DFT results

We ran DFT-r2SCAN on an H atom (neighbours Zn at 1.63 Å (which has 3 O), Zn at 1.73 Å (3 O); nearest O at 2.50 and 2.60 Å) at interstitial H (charge -1; as H on metal; nearest metals Zn at 1.6 Å, Zn at 1.7 Å, Zn at 2.6 Å, Zn at 2.6 Å and Zn at 2.8 Å) in amorphous In-Zn oxide (In:Zn = 1:3) (remark: such values missed their lab check, which had only other elements; a learned potential made the glass; usually not the lowest form at this charge; includes a lasting rearrangement of the glass) and found that its quadrupole coupling C_Q of ²H is 0.057 MHz and its field-gradient asymmetry η is 0.51.